Computed values

## HfGe2VO8 [C222]
PBE results
atomic volume: 11.8 Å³ per atom